First-principles data

ScHf2 (C2/c) by r2SCAN meta-GGA -> modulus of the hafnium nuclear quadrupole coupling e²Qq/h 953 MHz, highest nuclear quadrupole resonance frequency of hafnium 204 MHz
Sc3NiRu2Ga3 (P-62m) by r2SCAN meta-GGA -> modulus of the nickel nuclear quadrupole coupling e²Qq/h 17.6 MHz, highest nuclear quadrupole resonance frequency of nickel 8.82 MHz, EFG V_zz (Ru) 4.94 ×10²¹ V/m², electric field gradient asymmetry η at the ruthenium nucleus 0.00, modulus of the ruthenium nuclear quadrupole coupling e²Qq/h 55.0 MHz, highest nuclear quadrupole resonance frequency of ruthenium 16.5 MHz
Mg2TaN3 (Cmc2_1) by r2SCAN meta-GGA -> modulus of the tantalum nuclear quadrupole coupling e²Qq/h 1041 MHz, highest nuclear quadrupole resonance frequency of tantalum 202 MHz
Rb2NaBiCl6 (P21/c) by r2SCAN+rVV10 -> modulus of the sodium nuclear quadrupole coupling e²Qq/h 0.299 MHz, highest nuclear quadrupole resonance frequency of sodium 0.169 MHz, EFG V_zz (Bi) -1.57 ×10²¹ V/m², electric field gradient asymmetry η at the bismuth nucleus 0.68, modulus of the bismuth nuclear quadrupole coupling e²Qq/h 16.0 MHz, highest nuclear quadrupole resonance frequency of bismuth 2.56 MHz
LaRu2Zn2B (P4/mmm) by r2SCAN meta-GGA -> modulus of the ruthenium nuclear quadrupole coupling e²Qq/h 142 MHz, highest nuclear quadrupole resonance frequency of ruthenium 40.7 MHz, EFG V_zz (Zn) -2.49 ×10²¹ V/m², electric field gradient asymmetry η at the zinc nucleus 0.00, modulus of the zinc nuclear quadrupole coupling e²Qq/h 7.35 MHz, highest nuclear quadrupole resonance frequency of zinc 2.21 MHz
Y2ScCu4Ge2Si2 (Immm) by r2SCAN meta-GGA -> modulus of the germanium nuclear quadrupole coupling e²Qq/h 45.0 MHz, highest nuclear quadrupole resonance frequency of germanium 7.34 MHz, EFG V_zz (Si) 2.42 ×10²¹ V/m², electric field gradient asymmetry η at the silicon nucleus 0.43
Ba2Au5Ga4 (Fmmm) by r2SCAN meta-GGA -> modulus of the gallium nuclear quadrupole coupling e²Qq/h 19.4 MHz, highest nuclear quadrupole resonance frequency of gallium 10.9 MHz
HfCu4ZnAl2 (R-3m) by r2SCAN meta-GGA -> modulus of the zinc nuclear quadrupole coupling e²Qq/h 1.91 MHz, highest nuclear quadrupole resonance frequency of zinc 0.572 MHz, EFG V_zz (Al) 1.74 ×10²¹ V/m², electric field gradient asymmetry η at the aluminum nucleus 0.00, modulus of the aluminum nuclear quadrupole coupling e²Qq/h 6.17 MHz, highest nuclear quadrupole resonance frequency of aluminum 1.85 MHz